Computed values

crystal & symmetry & case & functional & surface energy per unit area [J/m2] \\
\hline
Ta₅S₈(0001) surface & P6₃/mmc & top layer half a layer of Ta, then 4 S & r2SCAN meta-GGA & 1.00 \\
VWMo₂(110) surface & Fm3̄m & top layer VWMo₂, then VWMo₂ & r2SCAN meta-GGA & 3.17 \\
AgMo6Te6 & C2/m & (001) surface, ending in half a plane of Ag over Te & r²SCAN+rVV10 & 0.38 \\
Pb2ZrTiO6 & Cm & (010) surface, ending in half a plane of O over Pb2ZrTiO2 & r2SCAN meta-GGA & 1.11 \\
In₂TiO₃(101) surface & Pnma & top layer In, then In and O & r²SCAN+U & 0.19 \\
CrMnAs(100) surface & P4/nmm & top layer CrMnAs, then CrMnAs & r2SCAN meta-GGA & 1.07 \\
MnCo2Al3 & P4/mmm & (103) surface, ending in MnCo2Al3 over MnCo2Al3 & r2SCAN meta-GGA & 2.08 \\
Ca₂ZnAsN(001) surface & P2₁/m & top layer Ca, then As & r2SCAN meta-GGA & 0.75 \\
SiAsSe₃(0001) surface & R3̄ & top layer 3 Se, then Si & r²SCAN+rVV10 & 0.12 \\
FeGe₂(110) surface & Fm3̄m & top layer half a layer of FeGe₂, then FeGe₂ & r2SCAN meta-GGA & 0.83 \\
FeCo₅Al₆(010) surface & Cmmm & top layer Co₂Al₂, then FeCoAl₂ & r2SCAN meta-GGA & 2.47 \\
GaRuO₄(111̄) surface & P2₁/c & top layer O, then GaRuO₂ & r2SCAN meta-GGA & 1.05 \\
Fe3B2 & P4/mbm & (201) surface, ending in B over Fe & r2SCAN meta-GGA & 2.51 \\
Ba₃GdInS₆(055̄4) surface & R3̄c & top layer S, then S and S & r²SCAN+rVV10 & 0.83 \\
Ba₃In₄O₉(101̄1) surface & R32 & top layer 2 O, then Ba & r2SCAN meta-GGA & 1.10 \\
orthorhombic YPdAl(101) surface & - & top layer YPd, then Y & r2SCAN meta-GGA & 1.23 \\
Gd₂GeO₅(001) surface & Pnma & top layer O, then Gd & r2SCAN meta-GGA & 1.49 \\
Sc2ZrO & Cmmm & (110) surface, ending in half a plane of Zr over Sc & r2SCAN meta-GGA & 1.60 \\
Sc6GeS5 & C2/m & (010) surface, ending in Sc2S2 over Sc2GeS & r2SCAN meta-GGA & 1.11 \\
Fe2RhPt & P4/mmm & (111) surface, ending in Fe2RhPt over Fe2RhPt & r2SCAN meta-GGA & 2.15 \\
SmRh3C & Pm-3m & (110) surface, ending in half a plane of Rh over SmRhC & r2SCAN meta-GGA & 1.88 \\
SrAg₂Ge₂(112) surface & I4/mmm & top layer Ge, then SrAg₂ & r2SCAN meta-GGA & 0.78 \\
Sr₄Pd₅P₅(152) surface & Cmcm & top layer 2 P, then 2 P and PdP & r2SCAN meta-GGA & 0.83 \\
KSrPO₄(001) surface & Pnma & top layer Sr, then 2 O & r2SCAN meta-GGA & 0.68 \\